Crystal & Symmetry & System & Method & Remark & Result \\
\hline
zinc-blende GaSb & F-43m & Cu on Ga's site, in the growth that favours it most, with chemical potentials relative to the elements of -0.02 eV for Cu and -0.42 eV for Ga & r2SCAN+rVV10 with HSE06 band edges & an unsure finite-size correction; not checked against measurements & charge-state 0 formation energy (EF at the VB maximum) 1.16 eV; charge-state -1 formation energy (EF at the VB maximum) 1.29 eV; charge-state -2 formation energy (EF at the VB maximum) 1.58 eV; ΔHf (EF = E_VBM + Eg/2) 0.70 eV \\
CuAu-I AlAs2Ga & - & interstitial Au atom (Au(i)), ordered alloy, under the most favorable growth conditions for the defect, Δμ_Au = 0 eV relative to the elemental phase & r2SCAN with HSE06 band edges & a lower state may be missing; the defect may not keep this charge in a larger cell; an unsure finite-size correction; not checked against measurements & charge-state +3 formation energy (EF at the VB maximum) 2.37 eV \\